Calculated properties

r2SCAN+rVV10 predicts that Rh substituting for Y in YVO4 [I41/amd] (1 in 6) has a net spin magnetization integrated over the cell of 4 Bohr magnetons and a max. atomic spin moment ms of 2.701 Bohr magnetons.
hybrid DFT (HSE06) predicts that Cd substituting for Cu in Cu2FeInSe4 [I-42m] (on 1 of 8 sublattice sites) has a net spin magnetization integrated over the cell of 13 Bohr magnetons and a max. atomic spin moment ms of 3.455 Bohr magnetons.
SOGGA predicts that N substituting for O in Eu2I2O [Ibam] (on 1 of 6 sublattice sites) has a net spin magnetization integrated over the cell of 83 Bohr magnetons and a max. atomic spin moment ms of 6.607 Bohr magnetons.
DFT (LDA) predicts that Mn substituting for Cu in CuInTe2 (copper indium ditelluride) [I-42d] (on 1 of 10 sublattice sites) (remark: doubtful: the moment doesn't fit the electron count, so bands are partly filled on this k-mesh) has a net spin magnetization integrated over the cell of 4.685 Bohr magnetons and a max. atomic spin moment ms of 4.205 Bohr magnetons.
HLE17 predicts that Bi substituting for Te (site 1 of 3) in MgTe (magnesium telluride) [R3m] (on 1 of 21 sublattice sites) has a net spin magnetization integrated over the cell of 1.015 Bohr magnetons and a max. atomic spin moment ms of 0.357 Bohr magnetons.
DFT (r2SCAN) gives a neutral Se-site vacancy in CuMnSe2Tl [I-4m2] (supercell size: 25 atoms) (remark: not the ground state) a net spin magnetization integrated over the cell of 25 Bohr magnetons and a max. atomic spin moment ms of 4.456 Bohr magnetons.
DFT (r2SCAN) predicts that a neutral F-site vacancy (next to 2 V) in F4Rb2V [I4/mmm] (supercell size: 28 atoms) has a net spin magnetization integrated over the cell of 1 Bohr magnetons and a max. atomic spin moment ms of 2.512 Bohr magnetons.
r2SCAN+D3(BJ) gives P substituting for S (site 7 of 8) in MgZn3S4 [P3m1] (1 in 24) a net spin magnetization integrated over the cell of 1 Bohr magnetons and a max. atomic spin moment ms of 0.462 Bohr magnetons.
DFT (PBEsol) predicts that Fe substituting for Li in ilmenite lithium metaniobate (on 1 of 8 sublattice sites) has a net spin magnetization integrated over the cell of 3 Bohr magnetons and a max. atomic spin moment ms of 3.140 Bohr magnetons.
r2SCAN+D4 gives Yb substituting for Si (site 2 of 2) in moganite (SiO2) [C2/c] (1 in 12) a net spin magnetization integrated over the cell of 2 Bohr magnetons and a max. atomic spin moment ms of 1.121 Bohr magnetons.
optPBE-vdW predicts that Br substituting for O in reidite (ZrSiO4) [I41/a] (1 in 16) has a net spin magnetization integrated over the cell of 1 Bohr magnetons and a max. atomic spin moment ms of 0.536 Bohr magnetons.
SOGGA predicts that a neutral Ba-site vacancy (site 2 of 2) in Ba2PbSe4Sr [P2/m] (supercell size: 32 atoms) (remark: doubtful) has a net spin magnetization integrated over the cell of 0.244 Bohr magnetons and a max. atomic spin moment ms of 0.020 Bohr magnetons.
vdW-DF2 predicts that Sb substituting for S (site 1 of 3) in AgCu2PS4 [Pmn2_1] (on 1 of 16 sublattice sites) (remark: doubtful: the moment doesn't fit the electron count, so bands are partly filled on this k-mesh) has a net spin magnetization integrated over the cell of 0.501 Bohr magnetons and a max. atomic spin moment ms of 0.172 Bohr magnetons.
DFT (PBEsol) gives Re substituting for Li in alpha-dilithium oxide (doped with 2.5% rhenium) a net spin magnetization integrated over the cell of 4 Bohr magnetons and a max. atomic spin moment ms of 1.723 Bohr magnetons.
DFT (r2SCAN) predicts that Mn substituting for Si in sinoite (disilicon dinitride oxide) (on 1 of 16 sublattice sites) has a net spin magnetization integrated over the cell of 3 Bohr magnetons and a max. atomic spin moment ms of 2.459 Bohr magnetons.
DFT (LDA) predicts that Sr substituting for K in ordered Cs0.5K0.5O [C2/c] (on 1 of 8 sublattice sites) (remark: doubtful) has a net spin magnetization integrated over the cell of 0.001 Bohr magnetons and a max. atomic spin moment ms of 0.000 Bohr magnetons.
DFT (LDA) predicts that Sb substituting for Se (site 4 of 7) in Al3Ga5Se7Te [P3m1] (doped with 3.57% antimony) (remark: doubtful) has a net spin magnetization integrated over the cell of 0.021 Bohr magnetons and a max. atomic spin moment ms of 0.002 Bohr magnetons.
BEEF-vdW predicts that Cd substituting for Sn in 4H-stannic sulfide [P6_3mc] (on 1 of 18 sublattice sites) has a net spin magnetization integrated over the cell of 2.001 Bohr magnetons and a max. atomic spin moment ms of 0.186 Bohr magnetons.
WC gives a neutral Br-site vacancy (site 2 of 3) in Br6Li2MnTl [P-1] (supercell size: 30 atoms) a net spin magnetization integrated over the cell of 13 Bohr magnetons and a max. atomic spin moment ms of 4.069 Bohr magnetons.
DFT (PBEsol) predicts that Pt substituting for Mg in cubic magnesium dioxide (doped with 25% platinum) has a net spin magnetization integrated over the cell of 1.991 Bohr magnetons and a max. atomic spin moment ms of 0.294 Bohr magnetons.
DFT (LDA) gives a neutral I-site vacancy (2-fold site) in I6In2RbY [R3] (supercell size: 30 atoms) a net spin magnetization integrated over the cell of 0.999 Bohr magnetons and a max. atomic spin moment ms of 0.310 Bohr magnetons.
optB88-vdW predicts that P substituting for Mg (site 2 of 2) in beta-magnesium molybdate (on 1 of 4 sublattice sites) has a net spin magnetization integrated over the cell of 1 Bohr magnetons and a max. atomic spin moment ms of 0.328 Bohr magnetons.
DFT (r2SCAN) predicts that F substituting for O in Cs2KIrO6 [Fm-3m] (1 in 24) has a net spin magnetization integrated over the cell of 0.945 Bohr magnetons and a max. atomic spin moment ms of 0.357 Bohr magnetons.
DFT (PBEsol) predicts that a neutral F-site vacancy in AgF6Na [R-3] (supercell size: 32 atoms) has a net spin magnetization integrated over the cell of 1 Bohr magnetons and a max. atomic spin moment ms of 0.344 Bohr magnetons.